First-principles data

corundum (Al2O3), Tc_Al, charge +2, spin 1, about C1 symmetry, nucleus: O with 1 Tc at 1.87 Å and 3 Al at 1.91 to 2.11 Å, 1.87 Å from the atom with the most spin / HSE06 / principal ¹⁷O hyperfine value (smallest in size) 5.38 MHz / principal ¹⁷O hyperfine value (middle in size) 6.79 MHz / principal ¹⁷O hyperfine value (largest in size) -15.9 MHz / core-polarization part of the isotropic ¹⁷O hyperfine coupling 4.32 MHz
monoclinic ZrO2, Ga_Zr–V_O, charge +2, spin 1/2, on the O site with 3 Zr at a mean 2.09 Å, about C1 symmetry, nucleus: O with 1 Ga at 1.97 Å and 2 Zr at 2.18 to 2.68 Å, with the most spin / HSE06 / principal ¹⁷O hyperfine value (smallest in size) 72.8 MHz / principal ¹⁷O hyperfine value (middle in size) 74.8 MHz / principal ¹⁷O hyperfine value (largest in size) -308 MHz / core-polarization part of the isotropic ¹⁷O hyperfine coupling 110 MHz
rutile TiO2 (#136), Ir_Ti, charge +3, spin 1, about D2h symmetry, nucleus: O with 1 Ir at 1.89 Å and 2 Ti at 2.10 Å, 1.89 Å from the atom with the most spin, mean of 2 alike / HSE06 (remark: the ground state is unsure) / principal ¹⁷O hyperfine value (smallest in size) -2.70 MHz / principal ¹⁷O hyperfine value (middle in size) -12.3 MHz / principal ¹⁷O hyperfine value (largest in size) 41.0 MHz / core-polarization part of the isotropic ¹⁷O hyperfine coupling -10.6 MHz
tetragonal rutile SnO2, N_O–N_O, charge +1, spin 1/2, about C1 symmetry, nucleus: O with 3 Sn at 2.04 to 2.10 Å, 2.68 Å from the atom with the most spin / HSE06 (remark: this charge is never the stable one) / principal ¹⁷O hyperfine value (smallest in size) -9.17 MHz / principal ¹⁷O hyperfine value (middle in size) 11.3 MHz / principal ¹⁷O hyperfine value (largest in size) 12.6 MHz / core-polarization part of the isotropic ¹⁷O hyperfine coupling 5.37 MHz
beta-Ga2O3 (#12), Fe_Ga–Zn_Ga, charge 0, spin 2, on the Ga site with 4 O at a mean 1.84 Å and the Ga site with 6 O at a mean 2.00 Å, about C1 symmetry, nucleus: O with 3 Ga at 1.86 to 2.06 Å and 1 Fe at 2.13 Å, 2.13 Å from the atom with the most spin / HSE06 / principal ¹⁷O hyperfine value (smallest in size) -7.39 MHz / principal ¹⁷O hyperfine value (middle in size) -8.00 MHz / principal ¹⁷O hyperfine value (largest in size) -16.7 MHz / core-polarization part of the isotropic ¹⁷O hyperfine coupling 1.97 MHz
α-quartz SiO2 (P3221), Ge on Si's site next to Zr on Si's site, charge -1, spin 1/2, about C1 symmetry, nucleus: O with 1 Si at 1.61 Å, 1 Ge at 1.95 Å and 1 Zr at 2.57 Å, 1.95 Å from the atom with the most spin / HSE06 (remark: a lower, rearranged state exists) / principal ¹⁷O hyperfine value (smallest in size) -107 MHz / principal ¹⁷O hyperfine value (middle in size) -108 MHz / principal ¹⁷O hyperfine value (largest in size) -181 MHz / core-polarization part of the isotropic ¹⁷O hyperfine coupling 18.7 MHz
ordered Hf0.5Zr0.5O2 (#7), Al_Hf–N_O, polar orthorhombic phase, Hf and Zr in alternate (001) planes, charge -1, spin 1/2, on the O site with 2 Hf and 1 Zr at a mean 2.11 Å, about C1 symmetry, nucleus: O with 2 Hf at 2.02 to 2.16 Å and 1 Zr at 2.16 Å, 2.69 Å from the atom with the most spin / HSE06 (remark: this charge is never the stable one) / principal ¹⁷O hyperfine value (smallest in size) -7.92 MHz / principal ¹⁷O hyperfine value (middle in size) -8.01 MHz / principal ¹⁷O hyperfine value (largest in size) -29.6 MHz / core-polarization part of the isotropic ¹⁷O hyperfine coupling 5.82 MHz
rutile GeO2, Fe_Ge, charge +1, spin 3/2, about D2h symmetry, nucleus: O with 1 Fe at 1.84 Å and 2 Ge at 1.90 to 1.97 Å, 1.84 Å from the atom with the most spin, mean of 4 alike / HSE06 / principal ¹⁷O hyperfine value (smallest in size) -4.95 MHz / principal ¹⁷O hyperfine value (middle in size) 5.98 MHz / principal ¹⁷O hyperfine value (largest in size) -17.8 MHz / core-polarization part of the isotropic ¹⁷O hyperfine coupling 1.51 MHz
ferroelectric orthorhombic HfO2, Sc_Hf–H_i, charge -1, spin 1/2, about C1 symmetry, nucleus: O with 1 H at 1.03 Å, 1 Sc at 2.14 Å and 2 Hf at 2.18 to 2.30 Å, 1.03 Å from the atom with the most spin / HSE06 (remark: this charge is never the stable one; the electron may be partly the host's own) / principal ¹⁷O hyperfine value (smallest in size) -79.8 MHz / principal ¹⁷O hyperfine value (middle in size) -80.2 MHz / principal ¹⁷O hyperfine value (largest in size) -127 MHz / core-polarization part of the isotropic ¹⁷O hyperfine coupling 11.6 MHz
cubic Y2O3, Ge_Y–O_i, charge +2, spin 1/2, on the Y site with 6 O at a mean 2.28 Å, about C1 symmetry, nucleus: O with 4 Y at 2.23 to 2.34 Å, 2.73 Å from the atom with the most spin / HSE06 / principal ¹⁷O hyperfine value (smallest in size) -0.28 MHz / principal ¹⁷O hyperfine value (middle in size) -0.35 MHz / principal ¹⁷O hyperfine value (largest in size) -32.0 MHz / core-polarization part of the isotropic ¹⁷O hyperfine coupling 8.94 MHz
zircon-type ZrSiO4, Al_Si, charge +1, spin 1, about C2 symmetry, nucleus: O with 1 Si at 1.63 Å and 2 Zr at 2.15 to 2.28 Å, 2.78 Å from the atom with the most spin, mean of 2 alike / HSE06 (remark: a lower, rearranged state exists) / principal ¹⁷O hyperfine value (smallest in size) 0.50 MHz / principal ¹⁷O hyperfine value (middle in size) 0.55 MHz / principal ¹⁷O hyperfine value (largest in size) -6.40 MHz / core-polarization part of the isotropic ¹⁷O hyperfine coupling 1.79 MHz
tetragonal SrTiO3 (#140), Co_Ti, charge 0, spin 1/2, about C1 symmetry, nucleus: O with 1 Co at 1.83 Å, 1 Ti at 2.13 Å and 4 Sr at 2.63 to 2.79 Å, 1.83 Å from the atom with the most spin / HSE06 (remark: some of the distortion may be the host's own) / principal ¹⁷O hyperfine value (smallest in size) -0.28 MHz / principal ¹⁷O hyperfine value (middle in size) 18.2 MHz / principal ¹⁷O hyperfine value (largest in size) -35.8 MHz / core-polarization part of the isotropic ¹⁷O hyperfine coupling 3.50 MHz